compound; system; method; remark; result
free-standing (100) slab of antipolar orthorhombic (Pbca) HfO₂ with 7 cation layers; indexed on a 10.0 × 5.2 × 5.0 Å cell, bare; one-shot HSE06 on r2SCAN+rVV10 orbitals and geometries; "this method missed its lab check; the k-mesh can miss a band edge"; "depth of the bulk valence band maximum below the higher of the two surface vacuum levels 8.71 eV; E_vac − E_VBM(bulk) on the side with the lower vacuum level 8.49 eV"
a free-standing (010) film of 6 cation layers cut from monoclinic (P21/c) Hf0.5Zr0.5O2; Hf and Zr in alternate planes, with 2 × (O added as a peroxide) on each face per 27 Å² cell; r2SCAN+rVV10; "not checked against measurements; the k-mesh can miss a band edge"; "mean IE of the two faces 7.71 eV; depth of the conduction band minimum below the vacuum level, averaged over both faces 4.08 eV; calculated band-gap energy (counting any surface states) 3.6 eV"
free-standing (111) slab of polar orthorhombic (Pca21) ZrO₂ with 5 cation layers; polar axis c, at +1.5% biaxial strain, bare; one-shot HSE06 on r2SCAN+rVV10 orbitals and geometries; "this method missed its lab check; the k-mesh can miss a band edge"; "ionization energy (IE) from the bulk VBM at the face with positive polarization charge 7.38 eV; ionisation potential from the bulk valence band maximum at the negatively polarised face 8.55 eV"
free-standing brookite TiO₂(100) slab with 6 cation layers; indexed on a 9.2 × 5.4 × 5.1 Å cell, with 1 × (O replaced by NH) on each face per 28 Å² cell; HSE06 on r2SCAN+rVV10 geometries; "not checked against measurements; sensitive to the arrangement of H; the k-mesh can miss a band edge"; "mean IE of the two faces 7.08 eV; depth of the conduction band minimum below the vacuum level, averaged over both faces 3.92 eV; calculated band-gap energy (counting any surface states) 3.2 eV"